We ran Boltzmann equation in r2SCAN on lithium niobate-type MgTiO3 (temperature: 600) and found that its average κ_L (r2SCAN, 600 K) is 6.1 W/(m K).
We ran Boltzmann equation in r2SCAN on ZrGeO4 [I41/amd] (temperature: 600) and found that its average κ_L (r2SCAN, 600 K) is 6.9 W/(m K).
We ran Boltzmann equation in r2SCAN on ThCO4 [I41/amd] (temperature: 600) and found that its average κ_L (r2SCAN, 600 K) is 6.3 W/(m K), its minimum principal component of κ_ph(600 K) from the BTE at the r²SCAN level is 5.26 W/(m K), its κ_ph anisotropy ratio (max/min, 600 K, r2SCAN-BTE) is 1.59, its average phonon broadening relative to mode frequency at 600 K from the BTE with the r2SCAN functional is 2.2 % and its relative coherence contribution to the lattice thermal conductivity at 600 K (BTE, r2SCAN) is 7 %.
We ran Boltzmann equation in r2SCAN on scheelite-type ThGeO4 (temperature: 600) and found that its average κ_L (r2SCAN, 600 K) is 4.4 W/(m K), its minimum principal component of κ_ph(600 K) from the BTE at the r²SCAN level is 3.88 W/(m K), its κ_ph anisotropy ratio (max/min, 600 K, r2SCAN-BTE) is 1.19, its average phonon broadening relative to mode frequency at 600 K from the BTE with the r2SCAN functional is 2.8 % and its relative coherence contribution to the lattice thermal conductivity at 600 K (BTE, r2SCAN) is 10 %.
We ran Boltzmann equation in r2SCAN on rhombohedral LaAlO3 [R-3c] and found that its average κ_L (r2SCAN, 600 K) is 5.5 W/(m K).
We ran Boltzmann equation in r2SCAN on xenotime YPO4 [I41/amd] and found that its average κ_L (r2SCAN, 600 K) is 8.3 W/(m K).